Computed values

Crystal  Symmetry  System  Method  Remark  Result
hexagonal lanthana  No. 164  complex formed by a H interstitial defect and Al at the La position, charge +1  DFT-r2SCAN  -  atoms-in-molecules (AIM) charge of one oxygen atom 3.5 Å from the defect's center -1.41 e; mean Bader charge on 2 La atoms at 3.6 Å from the defect centre 2.11 e; mean Bader charge on 2 O atoms at 3.7 Å from the defect centre -1.36 e; mean Bader charge on 2 La atoms at 3.8 Å from the defect centre 2.09 e; atoms-in-molecules (AIM) charge of one lanthanum atom 3.9 Å from the defect's center 2.11 e; atoms-in-molecules (AIM) charge of one lanthanum atom 4.5 Å from the defect's center 2.09 e
6-atom manganese nucleus on the surface of monolayer MoSe₂  -  lowest form found, unreacted with the surface  r2SCAN+rVV10  this method missed its lab check; rests on an intact structure that is metastable against reacting with the surface; its magnetic state differs between methods  dissociation energy into adsorbed 4-atom and 2-atom clusters 1.87 eV; dissociation energy into adsorbed 3-atom and 3-atom clusters 1.83 eV
cassiterite (tin dioxide)  -  complex formed by Ta at the Sn position and Ga at the Sn position, charge +1, spin 1/2, about Cs symmetry, nucleus: Sn with 6 O at 2.05 to 2.09 Å, 4.86 Å from the atom with the most spin, mean of 2 alike  r2SCAN on HSE06 geometries  the isotropic part lacks core polarization  isotropic component of the tin-119 hyperfine tensor 20.8 MHz; ¹¹⁹Sn dipolar hyperfine coupling T (A∥ = a_iso + 2T) -0.36 MHz
polar Pca2_1 Hf₀.₅Zr₀.₅O₂(001) slab between the O faces of two IrO₂(100) electrodes shorted together  -  8 cation planes thick, ordered alloy, rutile IrO2 strained to fit the film, abrupt single-domain model, polarization counted from cubic fluorite, with 1 O added for each outermost cation at its top interface, polarized away from the top interface  RPBE on r2SCAN+rVV10 geometries  not checked against measurements; the film became distorted at an interface  out-of-plane E-field in the film (negative if depolarizing) -10.6 MV/cm
corundum (aluminum oxide)  -  complex formed by Zr at the Al position and C at the O position, in its lowest form at each charge  DFT-HSE06  the supercell may bias an open shell's anisotropy; not checked against measurements  change in defect formation energy at -1.5% volumetric strain under hydrostatic deformation, charge state 0 380 meV; change in defect formation energy at +1.5% volumetric strain under hydrostatic deformation, charge state 0 -370 meV; strain-induced shift in formation energy under -2% in-plane biaxial strain on (001), charge state q = 0 870 meV; strain-induced shift in formation energy under +2% in-plane biaxial strain on (001), charge state q = 0 -828 meV; change in defect formation energy at -1% strain under uniaxial stress along [100] for charge state 0, most favorable orientation 138 meV; change in defect formation energy at +1% strain under uniaxial stress along [100] for charge state 0, most favorable orientation -157 meV
the second intermediate in the aqueous cleavage of the Si-Si bond of SiH3-SiH3 (a cluster model of silicon) by HF2⁻  -  4 further explicit waters, etchant at 1 mol/L, associative path; at this point: with the bond broken and a new group on the center  ωB97M-V/SMD//B3LYP-D4  -  WBI of the Si–Si bond to the leaving group 0.06; intrinsic atomic orbital (IAO) charge on the Si center 1.03 e; IAO-derived partial atomic charge on the Si being displaced -0.22 e; WBI(Si–F, new bond) 0.56
amorphous In-Ga-Zn oxide (In:Ga:Zn = 3:1:1)  -  O atom (bonded to 3 In and 1 Zn; 3.37 Å from the defect) at an O vacancy (charge 0; the missing O was bonded to 3 In and 1 Zn; nearest metals In at 2.0 Å, In at 2.1 Å, Zn at 2.5 Å, In at 2.7 Å and Zn at 2.9 Å)  DFT-r2SCAN  such values missed their lab check; a learned potential made the glass; it may ionize in a larger cell; the sign means little, as η is near 1  oxygen-17 quadrupolar coupling C_Q 1.29 MHz; ηQ 1
β-Si3N4(10-10) with 4.5 NH2 and 4.5 NH per nm²  -  band of the antisymmetric N-H stretch of hydrogen-bonded NH2 bonded to Si (one mode per cell) at the reacting site after the step N-H* + SiMe3(NMe2) → N-SiMe3* + HNMe2, 1.3 nm² cell  rev-vdW-DF2  such values missed their lab check in r2SCAN+rVV10; the product may have lower forms  harmonic vibrational frequency 3439 1/cm
CH₃Cl adsorbate on Rh(100)  -  -  rev-vdW-DF2  -  adsorption-induced change in zero-point energy 0.02 eV; sum of net atomic Bader charges over the adsorbate 0.07 e; adsorption-induced work function change at a coverage of one adsorbate per 1.16 nm² -0.70 eV; highest-frequency harmonic mode of the adsorbate 3079 1/cm
amorphous In-Ga-Zn oxide (In:Ga:Zn = 1:4:1)  -  O atom (bonded to 1 In and 2 Ga; 3.22 Å from the defect) at an O vacancy (charge +2; the missing O was bonded to 3 In and 1 Ga; nearest metals In at 2.4 Å, In at 2.5 Å, In at 2.5 Å, Ga at 2.5 Å and Ga at 3.2 Å)  DFT-r2SCAN  not checked against measurements; a learned potential made the glass; includes a lasting rearrangement of the glass; without the cell's charged background, about 0.2 eV higher per unit of positive charge; with the core hole its sign may differ  initial-state oxygen 1s core-electron binding energy minus its mean value in the film without defects 0.03 eV; O 1s binding energy shift in the initial-state approximation, relative to the same atom without the defect -0.20 eV
Tl-substituted ZnO (P63mc, Zn-site dopant fraction 6.25%, dopant concentration 2.6×10²¹ cm⁻³)  -  periodic array of neutral dopants, at the undoped r2SCAN lattice, no spin-orbit coupling  DFT-r2SCAN  the same calculation in HSE06 missed its lab check  c-axis optical effective mass of the undoped host at the same electron density in the rigid-band approximation 0.570 m₀; optical effective mass normal to c of the undoped host at the same electron density in the rigid-band approximation 0.592 m₀
interstitial O in amorphous In-Zn oxide (In:Zn = 1:1)  -  -  DFT-r2SCAN  a learned potential made the glass; not checked against measurements; it may sooner change its charge at most sites; a lower hop is often missed  standard deviation over sites of the lowest single-hop barrier (charge 0, the O-O bond passes to another pair of O) 0.11 eV
amorphous InZnO_x (In/Zn = 1/2)  -  O atom (neighbours Zn at 2.00 Å (which has 4 O), Zn at 2.01 Å (4 O), Zn at 2.06 Å (4 O), In at 2.06 Å (4 O); 2.26 Å from the defect) at an O vacancy (charge +2; the missing O was bonded to 2 In and 2 Zn; nearest metals Zn at 2.2 Å, In at 2.5 Å, In at 2.6 Å, Zn at 2.7 Å and Zn at 3.1 Å), 1 eV broadening, energy scale calibrated to ZnO's measured peak  LAK with a full core hole on r2SCAN geometries  such values missed their lab check; a learned potential made the glass  onset energy of the oxygen K-edge NEXAFS spectrum at the 0.25 Mb level 531.56 eV; E_centroid (O K-edge XAS, 528–548 eV) 538.38 eV; position of the 1st of 2 absorption peaks at the O K edge 534.8 eV; O K-edge NEXAFS peak energy (2nd peak out of 2) 542.6 eV
zinc-blende Ge₀.₅Si₀.₅  -  vanadium at the Si position, ordered model, charge -1, 2 unpaired electrons  PBEsol (partly with r2SCAN force constants) + T-matrix  not checked against measurements; leaves out scattering by the defect's spin or reorientation; from a small supercell, whose images affect the defect strongly; the real, disordered material conducts heat much less well  frequency of the lowest phonon-scattering resonance, sharp or broad, determined from scattering phase shifts 2.1 THz
oxidative addition [Rh(Me-amd)(CO)₂] + H₂O → [RhH(Me-amd)(OH)(CO)₂] in the gas phase  -  Me-amd: N,N'-dimethylacetamidinate  PBE0-D3(BJ)//ωB97X-D3(BJ)  the same calculation in ωB97M-V missed its lab check on transition metals' reaction enthalpies; a species has a lower, rearranged form  enthalpy change from reactants to products at 298 K 97.3 kJ mol⁻¹
monoclinic zirconium dioxide  -  complex formed by Si at the Zr position and Ga at the Zr position, charge -1, C1 symmetry  RPBE at r2SCAN's lattice  -  average distance between the defect Si atom and 4 neighboring O atoms 1.674 angstrom